[DFT (r2SCAN)] rock-salt GaN, +2% uniaxial strain along [001], other dimensions held: calculated bandgap energy = 0.88 eV [measured: unstrained GaN (wurtzite, P63mc): band gap 3.4 eV (at Γ)]
[DFT (r2SCAN)] SnB2TiS6 (R-3), +1% biaxial strain in the (0001) plane, other dimensions held: lowest Γ-point phonon frequency excluding acoustic modes (imaginary reported as negative) = 32.86 1/cm